First-principles data

compound	case	theory	average transverse effective charge Z*_T of Ag [e]	average transverse effective charge Z*_T of Hf [e]	average transverse effective charge Z*_T of O [e]
O-deficient, Ag-doped monoclinic HfO₂ (P21/c), 6.25% of cation sites holding Ag and 4.69% of O sites empty for charge neutrality	stress-free, one quasi-random Hf30Ag2O61 cell	r2SCAN+rVV10	1.22	5.09	-2.54